Crystal & Space group & System & Method & Remark & Result \\
\hline
Co2Ge (dicobalt germanide) & Pnma & at T = 600 K & DFT (r2SCAN) & metallic, and in good metals electrons carry most of the heat; the lattice part leaves out scattering by electrons, so may be too high & lattice thermal conductivity (a) 1.7 W/(m K); lattice thermal conductivity (b) 2.9 W/(m K); lattice thermal conductivity (c) 2.3 W/(m K) \\
AuGaO2 & P63/mmc & at 300 K & DFT (r2SCAN) & - & lattice thermal conductivity 25 W/(m K); isotopically pure lattice thermal conductivity 25 W/(m K); lattice thermal conductivity in 100 nm grains 13 W/(m K); lattice thermal diffusivity 9.0 mm²/s; isochoric heat capacity 2.74 MJ/(m³ K); heat capacity weighted anharmonic linewidth percent of frequency 1.4 \\
NaCrSi2O6 & C2/c & at 600 K & r2SCAN+U & - & lattice thermal conductivity (a) 4.0 W/(m K); lattice thermal conductivity (b) 4.1 W/(m K); lattice thermal conductivity (c) 6.2 W/(m K) \\
Mg2MnCr3S8 & R-3m & at 300 K & DFT (r2SCAN) & metallic, and in good metals electrons carry most of the heat; the lattice part leaves out scattering by electrons, so may be too high & lattice thermal conductivity 8.8 W/(m K); isotopically pure lattice thermal conductivity 8.9 W/(m K); lattice thermal conductivity in 100 nm grains 4.6 W/(m K); lattice thermal diffusivity 4.5 mm²/s; isochoric heat capacity 1.93 MJ/(m³ K); heat capacity weighted anharmonic linewidth percent of frequency 1.1 \\
CdCeAsO & P4/nmm & at T = 300 K & DFT (r2SCAN) & - & lattice thermal conductivity 2.4 W/(m K); isotopically pure lattice thermal conductivity 2.4 W/(m K); lattice thermal conductivity in 100 nm grains 1.8 W/(m K); lattice thermal diffusivity 1.2 mm²/s; isochoric heat capacity 1.90 MJ/(m³ K); heat capacity weighted anharmonic linewidth percent of frequency 4.7 \\
AlMg3CaNa3F14 & R-3m & at T = 300 K & DFT (r2SCAN) & - & lattice thermal conductivity (a) 2.0 W/(m K); lattice thermal conductivity (b) 2.0 W/(m K); lattice thermal conductivity (c) 2.3 W/(m K) \\
Be4BaLi2O6 & P4/ncc & at T = 600 K & DFT (r2SCAN) & - & lattice thermal conductivity (a) 3.1 W/(m K); lattice thermal conductivity (b) 3.1 W/(m K); lattice thermal conductivity (c) 2.9 W/(m K) \\
IrAlScO6 & P-31c & at T = 300 K & DFT (r2SCAN) & - & lattice thermal conductivity 11 W/(m K); isotopically pure lattice thermal conductivity 11 W/(m K); lattice thermal conductivity in 100 nm grains 6.5 W/(m K); lattice thermal diffusivity 4.0 mm²/s; isochoric heat capacity 2.78 MJ/(m³ K); heat capacity weighted anharmonic linewidth percent of frequency 1.0 \\
CaGe2O5 & P-1 & at 600 K & DFT (r2SCAN) & - & lattice thermal conductivity 4.0 W/(m K); isotopically pure lattice thermal conductivity 4.0 W/(m K); lattice thermal conductivity in 100 nm grains 3.4 W/(m K); lattice thermal diffusivity 1.2 mm²/s; isochoric heat capacity 3.32 MJ/(m³ K); heat capacity weighted anharmonic linewidth percent of frequency 3.8 \\
Ga3Sr3N5 & P-1 & at T = 300 K & DFT (r2SCAN) & - & lattice thermal conductivity 3.7 W/(m K); isotopically pure lattice thermal conductivity 3.7 W/(m K); lattice thermal conductivity in 100 nm grains 2.3 W/(m K); lattice thermal diffusivity 1.7 mm²/s; isochoric heat capacity 2.20 MJ/(m³ K); heat capacity weighted anharmonic linewidth percent of frequency 2.0 \\
MgSnP2O8 & C2/m & at T = 600 K & DFT (r2SCAN) & - & lattice thermal conductivity 4.0 W/(m K); isotopically pure lattice thermal conductivity 4.0 W/(m K); lattice thermal conductivity in 100 nm grains 3.3 W/(m K); lattice thermal diffusivity 1.3 mm²/s; isochoric heat capacity 3.13 MJ/(m³ K); heat capacity weighted anharmonic linewidth percent of frequency 3.4 \\
MnCo3O8 & R-3m & at T = 300 K & r2SCAN+U+rVV10 & - & lattice thermal conductivity 120 W/(m K); isotopically pure lattice thermal conductivity 120 W/(m K); lattice thermal conductivity in 100 nm grains 50 W/(m K); lattice thermal diffusivity 43 mm²/s; isochoric heat capacity 2.79 MJ/(m³ K); heat capacity weighted anharmonic linewidth percent of frequency 0.30 \\
GaCr2V & Ama2 & at T = 300 K & DFT (r2SCAN) & metallic, and in good metals electrons carry most of the heat; the lattice part leaves out scattering by electrons, so may be too high & lattice thermal conductivity (a) 19 W/(m K); lattice thermal conductivity (b) 16 W/(m K); lattice thermal conductivity (c) 16 W/(m K) \\
monoclinic YLiO2 & - & at T = 600 K & DFT (r2SCAN) & - & lattice thermal conductivity 3.6 W/(m K); isotopically pure lattice thermal conductivity 3.6 W/(m K); lattice thermal conductivity in 100 nm grains 3.0 W/(m K); lattice thermal diffusivity 1.2 mm²/s; isochoric heat capacity 2.99 MJ/(m³ K); heat capacity weighted anharmonic linewidth percent of frequency 5.0 \\
Na3RuO4 & C2/m & at 600 K & DFT (r2SCAN) & - & lattice thermal conductivity (a) 1.4 W/(m K); lattice thermal conductivity (b) 1.2 W/(m K); lattice thermal conductivity (c) 1.4 W/(m K) \\
gamma′-tetracobalt nitride & - & at T = 600 K & DFT (r2SCAN) & metallic, and in good metals electrons carry most of the heat; by PBEsol, their part is 16 W/(m K) at 300 K; the lattice part leaves out scattering by electrons, so may be too high & lattice thermal conductivity 4.3 W/(m K); isotopically pure lattice thermal conductivity 4.3 W/(m K); lattice thermal conductivity in 100 nm grains 3.9 W/(m K); lattice thermal diffusivity 1.1 mm²/s; isochoric heat capacity 3.87 MJ/(m³ K); heat capacity weighted anharmonic linewidth percent of frequency 3.5 \\
calcite-type ferric borate & - & at T = 600 K & r2SCAN+U & - & lattice thermal conductivity (a) 8.3 W/(m K); lattice thermal conductivity (b) 8.3 W/(m K); lattice thermal conductivity (c) 7.3 W/(m K) \\
VBaTeO6 & P-31c & at T = 600 K & DFT (r2SCAN) & - & lattice thermal conductivity (a) 2.5 W/(m K); lattice thermal conductivity (b) 2.5 W/(m K); lattice thermal conductivity (c) 1.4 W/(m K) \\
AgSm3SiS7 & P63 & at T = 300 K & DFT (r2SCAN) & - & lattice thermal conductivity 2.2 W/(m K); isotopically pure lattice thermal conductivity 2.3 W/(m K); lattice thermal conductivity in 100 nm grains 1.6 W/(m K); lattice thermal diffusivity 1.3 mm²/s; isochoric heat capacity 1.74 MJ/(m³ K); heat capacity weighted anharmonic linewidth percent of frequency 2.1 \\
BaGeN2 & Cmce & at T = 300 K & DFT (r2SCAN) & - & lattice thermal conductivity (a) 4.1 W/(m K); lattice thermal conductivity (b) 1.9 W/(m K); lattice thermal conductivity (c) 4.2 W/(m K) \\
NdZnAsO & P4/nmm & at 600 K & DFT (r2SCAN) & - & lattice thermal conductivity (a) 3.8 W/(m K); lattice thermal conductivity (b) 3.8 W/(m K); lattice thermal conductivity (c) 1.4 W/(m K) \\
InAlSe2 & I4/mcm & at 300 K & r2SCAN+rVV10 & - & lattice thermal conductivity (a) 0.98 W/(m K); lattice thermal conductivity (b) 0.98 W/(m K); lattice thermal conductivity (c) 6.6 W/(m K) \\
V2SrF6 & P-31m & at T = 300 K & r2SCAN+U & - & lattice thermal conductivity (a) 3.7 W/(m K); lattice thermal conductivity (b) 3.7 W/(m K); lattice thermal conductivity (c) 3.9 W/(m K) \\
DyPS4 & I41/acd & at T = 300 K & DFT (r2SCAN) & - & lattice thermal conductivity (a) 1.5 W/(m K); lattice thermal conductivity (b) 1.5 W/(m K); lattice thermal conductivity (c) 1.6 W/(m K) \\
Be3Cd4Si3O12S & P-43n & at T = 300 K & DFT (r2SCAN) & - & lattice thermal conductivity 7.0 W/(m K); isotopically pure lattice thermal conductivity 7.1 W/(m K); lattice thermal conductivity in 100 nm grains 3.2 W/(m K); lattice thermal diffusivity 3.3 mm²/s; isochoric heat capacity 2.09 MJ/(m³ K); heat capacity weighted anharmonic linewidth percent of frequency 1.3 \\
V2TaTiO6 & P1 & at T = 300 K & r2SCAN+U & - & lattice thermal conductivity 12 W/(m K); isotopically pure lattice thermal conductivity 12 W/(m K); lattice thermal conductivity in 100 nm grains 6.5 W/(m K); lattice thermal diffusivity 4.3 mm²/s; isochoric heat capacity 2.88 MJ/(m³ K); heat capacity weighted anharmonic linewidth percent of frequency 1.3 \\
LaBaON & Pca21 & at T = 600 K & DFT (r2SCAN) & - & lattice thermal conductivity (a) 2.4 W/(m K); lattice thermal conductivity (b) 1.8 W/(m K); lattice thermal conductivity (c) 4.2 W/(m K) \\
Mo3Ca2O8 & P-1 & at T = 600 K & r2SCAN+U & - & lattice thermal conductivity (a) 3.6 W/(m K); lattice thermal conductivity (b) 5.0 W/(m K); lattice thermal conductivity (c) 3.2 W/(m K) \\
Ba2SiTe2S2 & P21/m & at T = 600 K & r2SCAN+rVV10 & - & lattice thermal conductivity 0.75 W/(m K); isotopically pure lattice thermal conductivity 0.75 W/(m K); lattice thermal conductivity in 100 nm grains 0.63 W/(m K); lattice thermal diffusivity 0.58 mm²/s; isochoric heat capacity 1.29 MJ/(m³ K); heat capacity weighted anharmonic linewidth percent of frequency 4.9 \\
trirutile magnesium bismuthate & - & at T = 600 K & DFT (r2SCAN) & - & lattice thermal conductivity (a) 5.9 W/(m K); lattice thermal conductivity (b) 5.9 W/(m K); lattice thermal conductivity (c) 6.0 W/(m K) \\
Li2CdSiO4 & Pnma & at 600 K & DFT (r2SCAN) & - & lattice thermal conductivity (a) 2.2 W/(m K); lattice thermal conductivity (b) 4.0 W/(m K); lattice thermal conductivity (c) 2.9 W/(m K) \\
Si (silicon) & C2/m & at T = 600 K & DFT (r2SCAN) & - & lattice thermal conductivity (a) 20 W/(m K); lattice thermal conductivity (b) 36 W/(m K); lattice thermal conductivity (c) 25 W/(m K) \\